DFT results

Q: What does vdW-DF-cx give for B1 YBi(110) (13.2 Å slab)?
A: The density of electronic states g(E) within roughly 0.2 eV on either side of the Fermi level is 0.265 states/eV per atom.

Task: estimate the PBE result for Mn(001) (space group Fm-3m, No. 225) (14.0 Å slab) (remark: doubtful).
Answer: density of electronic states g(E) within roughly 0.2 eV on either side of the Fermi level 1.651 states/eV per atom

Q: What does optB88-vdW give for ordered PtGe$_{0.5}$Si$_{0.5}$(100) (space group Pmn2$_1$, No. 31) (7.3 Å slab)?
A: The density of electronic states g(E) within roughly 0.2 eV on either side of the Fermi level is 0.446 states/eV per atom.

Q: What does PBEsol give for Cu1 Ni1(100) (space group C2/m, No. 12) (16.2 Å slab)?
A: The density of electronic states g(E) within roughly 0.2 eV on either side of the Fermi level is 1.107 states/eV per atom, the spin polarization near E$_F$ is -47.46 % and the largest single-site spin moment (m$_{max}$) is 0.370 μ_B.

Q: What does LDA give for In3 Ni2 (space group P-3m1, No. 164)?
A: The density of electronic states g(E) within roughly 0.2 eV on either side of the Fermi level is 0.338 states/eV per atom.

Task: estimate the PBEsol result for the (11-20) surface of RuIr (space group R-3m) (5.4 Å film).
Answer: density of electronic states g(E) within roughly 0.2 eV on either side of the Fermi level 1.178 states/eV per atom

Task: estimate the PBEsol result for mattagamite (CoTe$_2$).
Answer: density of electronic states g(E) within roughly 0.2 eV on either side of the Fermi level 0.848 states/eV per atom, spin polarization near E$_F$ -5.02 % and largest single-site spin moment (m$_{max}$) 0.237 μ_B

Q: What does LDA give for a thin film exposing the (0001) face of Sb (thickness ~15 Å, As replacing the outermost Sb atoms)?
A: The density of electronic states g(E) within roughly 0.2 eV on either side of the Fermi level is 0.155 states/eV per atom.